Simulation summary

NiRu in R-3m, (11-20) surface, 7.9 Å film
functional: DFT (PBE)
mean distance to the nearest neighbour: 2.492 Å
distance between the film's outermost nuclei: 6.258 Å
shortest distance between two atoms: 2.471 Å

FeNiB2 in Pmn21, (100) surface, 9.2 Å film
functional: DFT (PBE)
remark: doubtful
mean distance to the nearest neighbour: 1.939 Å
distance between the film's outermost nuclei: 7.725 Å
shortest distance between two atoms: 1.790 Å

BYNO, thin (110)-oriented layer, ~9 Å thick, outermost O replaced by Se
functional: DFT (PBEsol)
mean distance to the nearest neighbour: 2.256 Å
height between the outermost atoms: 10.08 Å
distance from a replaced site to the nearest atom of the rest of the film: 2.554 Å

ordered Sb2Se0.5S2.5 in Cm, 2D sheet, 1L nanosheet
functional: PBE+D3(BJ)
mean distance to the nearest neighbour: 2.689 Å
height between the outermost atoms: 6.661 Å
lattice constant a: 3.890 Å
lattice constant b: 6.748 Å

CaAlSi, (11-20) film, about 10 Å thick (on the ordered crystal's own axes), with Sr for the outermost Ca
functional: DFT (PBEsol)
mean distance to the nearest neighbour: 2.676 Å
height between the outermost atoms: 9.040 Å
distance from a replaced site to the nearest atom of the rest of the film: 3.133 Å

khatyrkite (Al2Cu), (101) facet, 9.4 Å thin film
functional: DFT (PBEsol)
mean distance to the nearest neighbour: 2.499 Å
distance between the film's outermost nuclei: 8.128 Å
shortest distance between two atoms: 2.429 Å

Th2S3-type Ti2O3 in Pnma, (100) surface, 7.9 Å film
functional: DFT (PBE)
mean distance to the nearest neighbour: 1.962 Å
distance between the film's outermost nuclei: 7.993 Å
shortest distance between two atoms: 1.836 Å

3R-copper gallium oxide, (11-20) facet, 5.9 Å thin film
functional: r2SCAN meta-GGA
mean distance to the nearest neighbour: 1.852 Å
distance between the film's outermost nuclei: 4.569 Å
shortest distance between two atoms: 1.832 Å

C2SiZr in P3m1, (11-20) facet, 5.0 Å thin film
functional: DFT (PBEsol)
mean distance to the nearest neighbour: 1.948 Å
distance between the film's outermost nuclei: 3.710 Å
shortest distance between two atoms: 1.793 Å

Al2As2BSb in Imm2, (100) facet, 3.9 Å thin film
functional: DFT (PBEsol)
mean distance to the nearest neighbour: 2.186 Å
distance between the film's outermost nuclei: 2.630 Å
shortest distance between two atoms: 2.033 Å

Cu3Ni2, thin (001)-oriented layer, parent-cubic {110} orientation, thickness of about 13 Å, with replacement of the outermost nickel by iridium
functional: DFT (PBE)
mean distance to the nearest neighbour: 2.508 Å
height between the outermost atoms: 11.62 Å
distance from a replaced site to the nearest atom of the rest of the film: 2.566 Å

lutetium in P63/mmc, (0001) facet, 13.4 Å thin film
functional: DFT (PBEsol)
mean distance to the nearest neighbour: 3.315 Å
distance between the film's outermost nuclei: 10.67 Å
shortest distance between two atoms: 3.306 Å

ordered GaAs0.8Sb0.2 in Cm, (010) facet, 8.1 Å thin film
functional: DFT (PBEsol)
mean distance to the nearest neighbour: 2.455 Å
distance between the film's outermost nuclei: 6.974 Å
shortest distance between two atoms: 2.418 Å

β-FeB in Pnma, (010) surface, 8.8 Å film
functional: DFT (PBE)
mean distance to the nearest neighbour: 1.935 Å
distance between the film's outermost nuclei: 7.306 Å
shortest distance between two atoms: 1.763 Å

copper(II) bromide in C2/m, 2D sheet, 1L nanosheet
functional: PBE+D3(BJ)
mean distance to the nearest neighbour: 2.413 Å
height between the outermost atoms: 2.999 Å
lattice constant a: 3.433 Å
lattice constant b: 7.239 Å

LaAlGe, (110) film, about 8 Å thick, with Ga for the outermost Al
functional: DFT (PBEsol)
mean distance to the nearest neighbour: 2.676 Å
height between the outermost atoms: 6.007 Å
distance from a replaced site to the nearest atom of the rest of the film: 2.506 Å

sodium zinc antimonide in P4/nmm, (100) facet, 11.2 Å thin film
functional: DFT (PBE)
mean distance to the nearest neighbour: 2.863 Å
distance between the film's outermost nuclei: 9.333 Å
shortest distance between two atoms: 2.630 Å

rock salt barium selenide in Fm-3m, (110) facet, 4.7 Å thin film
functional: DFT (PBE)
mean distance to the nearest neighbour: 3.092 Å
distance between the film's outermost nuclei: 2.094 Å
shortest distance between two atoms: 3.092 Å

SSb2SeTe in R3m, 2D sheet, number of layers: 3
functional: PBE+D3(BJ)
mean distance to the nearest neighbour: 2.824 Å
height between the outermost atoms: 25.97 Å
mean spacing of the layers: 9.469 Å

InGaAsSb in R3m, (11-20) surface, 8.6 Å film
functional: DFT (PBEsol)
mean distance to the nearest neighbour: 2.567 Å
distance between the film's outermost nuclei: 7.673 Å
shortest distance between two atoms: 2.466 Å

iron(II) sulfide in P4/nmm, 2D sheet, number of layers: 2
functional: PBE+D3(BJ)
remark: doubtful
mean distance to the nearest neighbour: 2.160 Å
height between the outermost atoms: 7.410 Å
mean spacing of the layers: 4.958 Å

rock salt indium monotelluride, (110) facet, 4.4 Å thin film
functional: DFT (PBEsol)
mean distance to the nearest neighbour: 2.932 Å
distance between the film's outermost nuclei: 2.800 Å
shortest distance between two atoms: 2.932 Å

O4RhRu in P21/c, (001) facet, 10.3 Å thin film
functional: DFT (PBE)
mean distance to the nearest neighbour: 1.924 Å
distance between the film's outermost nuclei: 9.165 Å
shortest distance between two atoms: 1.837 Å

Ge2NiPt in Pmc21, (010) facet, 6.0 Å thin film
functional: DFT (PBEsol)
mean distance to the nearest neighbour: 2.393 Å
distance between the film's outermost nuclei: 4.507 Å
shortest distance between two atoms: 2.378 Å

Ag2GaSn in P-6m2, (11-20) facet, 4.8 Å thin film
functional: DFT (PBE)
mean distance to the nearest neighbour: 2.753 Å
distance between the film's outermost nuclei: 3.274 Å
shortest distance between two atoms: 2.689 Å

AlMg in R-3m, (10-10) facet, 3.5 Å thin film
functional: DFT (PBE)
mean distance to the nearest neighbour: 2.858 Å
distance between the film's outermost nuclei: 2.630 Å
shortest distance between two atoms: 2.838 Å

LaYSc2O6 in Cm, (010) surface, 5.1 Å film
functional: DFT-LDA
mean distance to the nearest neighbour: 2.021 Å
distance between the film's outermost nuclei: 4.013 Å
shortest distance between two atoms: 1.842 Å

lanthanum orthoantimonate in Pbcn, (010) facet, 12.9 Å thin film
functional: DFT (PBEsol)
mean distance to the nearest neighbour: 2.031 Å
distance between the film's outermost nuclei: 10.89 Å
shortest distance between two atoms: 1.925 Å

Al5GaN6 in P31m, (10-10) facet, 9.4 Å thin film
functional: r2SCAN meta-GGA
mean distance to the nearest neighbour: 1.842 Å
distance between the film's outermost nuclei: 7.889 Å
shortest distance between two atoms: 1.779 Å

Bi2GeS2Te2 in R3m, 2D sheet, 1L nanosheet
functional: rev-vdW-DF2
mean distance to the nearest neighbour: 2.874 Å
height between the outermost atoms: 10.68 Å
lattice constant a: 4.130 Å

ClKO3 phase II in R3m, (11-20) facet, 8.6 Å thin film
functional: r2SCAN meta-GGA
mean distance to the nearest neighbour: 1.751 Å
distance between the film's outermost nuclei: 7.492 Å
shortest distance between two atoms: 1.489 Å

F2P2PtZr in Pm, 2D sheet, 1L nanosheet
functional: PBE+D3(BJ)
mean distance to the nearest neighbour: 2.151 Å
height between the outermost atoms: 4.405 Å